Compound  Space group  Functional  Result
La3Ir2Si4  C2/m  DFT-r2SCAN  La 5d partial density of states at the Fermi level per eV per La atom 0.77; La 4f partial density of states at the Fermi level per eV per La atom 0.078; Ir 5d partial density of states at the Fermi level per eV per Ir atom 0.46; Si 3p partial density of states at the Fermi level per eV per Si atom 0.38
YFe₅B₂  Immm  DFT-r2SCAN  Y 4d partial density of states at the Fermi level per eV per Y atom 0.34; Fe 3d partial density of states at the Fermi level per eV per Fe atom 0.39; B 2p partial density of states at the Fermi level per eV per B atom 0.20
Rb₆KO₄  P6₃mc  r²SCAN+rVV10  O 2p partial density of states at the Fermi level per eV per O atom 2.26
La₅In₂Ge  Pbam  DFT-r2SCAN  La 5d partial density of states at the Fermi level per eV per La atom 0.82; La 4f partial density of states at the Fermi level per eV per La atom 0.097; In 5s partial density of states at the Fermi level per eV per In atom 0.024; In 5p partial density of states at the Fermi level per eV per In atom 0.49; Ge 4s partial density of states at the Fermi level per eV per Ge atom 0.022; Ge 4p partial density of states at the Fermi level per eV per Ge atom 0.38
Ca₂Ag₄Ga₅  Immm  DFT-r2SCAN  Ca 3d partial density of states at the Fermi level per eV per Ca atom 0.40; Ag 4d partial density of states at the Fermi level per eV per Ag atom 0.055; Ga 4s partial density of states at the Fermi level per eV per Ga atom 0.059; Ga 4p partial density of states at the Fermi level per eV per Ga atom 0.39
V7Mo  R-3m  DFT-r2SCAN  V 3d partial density of states at the Fermi level per eV per V atom 1.17; Mo 4d partial density of states at the Fermi level per eV per Mo atom 0.57
YPt5Si2  Immm  DFT-r2SCAN  Y 4d partial density of states at the Fermi level per eV per Y atom 0.41; Pt 5d partial density of states at the Fermi level per eV per Pt atom 0.32; Si 3p partial density of states at the Fermi level per eV per Si atom 0.27
Ba₃Ni₂Al₂  Pbcm  DFT-r2SCAN  Ba 5d partial density of states at the Fermi level per eV per Ba atom 0.59; Ni 3d partial density of states at the Fermi level per eV per Ni atom 0.53; Al 3p partial density of states at the Fermi level per eV per Al atom 0.85